Simulation summary

formula, symmetry, method, result
ScPd2Zn, Fm-3m, r2SCAN, density 8.52 g/cm³; energy above competing phases 14 meV/atom; cohesive energy 4.22 eV/atom; states at Fermi level 0.56 per eV per atom
RuTeSe, P213, r2SCAN+rVV10, density 8.60 g/cm³; energy above competing phases 12 meV/atom; cohesive energy 4.41 eV/atom
In7GeCAs7S32, "P1, triclinic", r2SCAN+rVV10, density 3.43 g/cm³; energy above competing phases 119 meV/atom; cohesive energy 3.38 eV/atom
HgZn17PdTe18, "Pmn21, orthorhombic", r2SCAN, density 5.86 g/cm³; energy above competing phases 35 meV/atom; cohesive energy 2.41 eV/atom
TaNbC2, "Fd-3m, cubic", r2SCAN, density 11.06 g/cm³; energy above competing phases 17 meV/atom; cohesive energy 8.07 eV/atom; states at Fermi level 0.35 per eV per atom
Ti4C3Bi, "P21/m, monoclinic", r2SCAN, density 5.99 g/cm³; energy above competing phases 71 meV/atom; cohesive energy 6.26 eV/atom; states at Fermi level 0.28 per eV per atom
Cs9SbTe3, "Pm-3m, cubic", r2SCAN+rVV10, density 3.97 g/cm³; energy above competing phases 43 meV/atom; cohesive energy 2.34 eV/atom
Li2ThTe3, "Fddd, orthorhombic", r2SCAN, density 5.80 g/cm³; energy above competing phases -5 meV/atom; cohesive energy 3.96 eV/atom